trigonal ordered Mg<sub>1.5</sub>Cd<sub>0.5</sub>Cu<sub>3</sub>Si [P3m1, #156] by MACE-MPA-0 (machine-learned potential) => heat of formation -0.2 eV per atom
trigonal Ru<sub>2</sub>CaO<sub>6</sub> [P-31m, #162] by GGA-PBEsol => heat of formation -1.5 eV per atom
TiGe [Cmcm] by GAM (remark: doubtful: it includes the strain energy of another functional's geometry) => heat of formation -0.5 eV per atom
trigonal Ta<sub>2</sub>SrO<sub>6</sub> [P-31m, #162] by r²SCAN => heat of formation -3.3 eV per atom
monoclinic ordered SrMg<sub>1.5</sub>Cd<sub>0.5</sub>SbBi [Cm, #8] by AM05 (remark: doubtful: it includes the strain energy of another functional's geometry) => heat of formation -0.6 eV per atom
tetragonal Al<sub>4</sub>CuTi<sub>5</sub> [P4/mmm, #123] by r²SCAN => heat of formation -0.4 eV per atom
InGaAl3Sb5 [Cm] by GGA-PBEsol => heat of formation -0.1 eV per atom
orthorhombic Sn<sub>3</sub>PdPt<sub>2</sub>La<sub>2</sub>Ca [Amm2, #38] by vdW-DF2 (remark: doubtful: it includes the strain energy of another functional's geometry) => heat of formation -0.9 eV per atom
Cs3RbCd2Sn2Te8 [P222] by PET-MAD-S 1.6+D3(BJ) (machine-learned potential) => heat of formation -0.8 eV per atom
La4CoBiSb [Amm2] by SevenNet-0 (machine-learned potential) => heat of formation -0.7 eV per atom
monoclinic AgCsTeS<sub>3</sub> [P2<sub>1</sub>/c, #14] by r2SCAN+rVV10 => heat of formation -0.6 eV per atom
tetragonal TiS [I4<sub>1</sub>md, #109] by r2SCAN+D3(BJ)-ATM => heat of formation -1.8 eV per atom; vs observed: TiS (NiAs type, P63/mmc): formation enthalpy -271.96 kJ/mol (298 K)
monoclinic CrAgCuCs<sub>2</sub>Te<sub>4</sub> [Cm, #8] by r2SCAN+rVV10 => heat of formation -0.6 eV per atom
Pb8Se5S [C2/m] by GGA-PBEsol => heat of formation -0.3 eV per atom
orthorhombic Cd<sub>8</sub>S<sub>3</sub>O<sub>2</sub>SeTe<sub>2</sub> [Pmm2, #25] by r²SCAN => heat of formation -0.7 eV per atom
BaBi2F12 [P-1] by HSE06+D3(BJ) (remark: doubtful: it includes the strain energy of another functional's geometry) => heat of formation -2.4 eV per atom
orthorhombic AuAg<sub>3</sub>S<sub>2</sub> [Ibam, #72] by LDA (remark: doubtful: it includes the strain energy of another functional's geometry) => heat of formation 0.0 eV per atom
rhombohedral ZnCuPdCa [R3m, #160] by r2SCAN+D3(BJ) => heat of formation -0.4 eV per atom
tetragonal InCu<sub>8</sub> [I4/mmm, #139] by LDA (remark: doubtful: it includes the strain energy of another functional's geometry) => heat of formation 0.1 eV per atom
orthorhombic SnHfS<sub>4</sub> [Imma, #74] by r²SCAN => heat of formation -1.1 eV per atom
Hf2ZrS3Se3 [P31m] by optB86b-vdW (remark: doubtful: it includes the strain energy of another functional's geometry) => heat of formation -1.5 eV per atom
monoclinic SnTiZr<sub>2</sub>Te<sub>8</sub> [P2/m, #10] by TM (remark: doubtful: it includes the strain energy of another functional's geometry) => heat of formation -0.7 eV per atom
Cu4In3Bi [Pmm2] by r2SCAN+SOC (remark: doubtful: it includes the strain energy of another functional's geometry) => heat of formation 0.0 eV per atom
rhombohedral Ni<sub>2</sub>PdCo [R3m, #160] by GGA-PBEsol => heat of formation 0.1 eV per atom
MgZn2SSe2 [P3m1] by AM05 (remark: doubtful: it includes the strain energy of another functional's geometry) => heat of formation -0.8 eV per atom
Ge2CSn3Si2 [Cm] by GGA-PBEsol => heat of formation 0.3 eV per atom
tetragonal AlZn<sub>2</sub>La<sub>3</sub> [P4/mmm, #123] by r²SCAN => heat of formation -0.3 eV per atom
monoclinic PtZr<sub>2</sub>Ge<sub>2</sub> [C2/m, #12] by r²SCAN => heat of formation -1.0 eV per atom
monoclinic ordered In<sub>0.5</sub>Al<sub>0.5</sub>S [C2/m, #12] by r²SCAN => heat of formation -1.0 eV per atom
PdNi3In6 [P3m1] by r²SCAN => heat of formation -0.3 eV per atom
orthorhombic BiAsSe [Pnma, #62] by r2SCAN+D3(BJ)-ATM+SOC (remark: doubtful: it includes the strain energy of another functional's geometry) => heat of formation -0.1 eV per atom
monoclinic ordered Ca<sub>2</sub>Al<sub>0.5</sub>Ga<sub>1.5</sub>O<sub>5</sub> [C2, #5] by GGA-PBEsol => heat of formation -2.7 eV per atom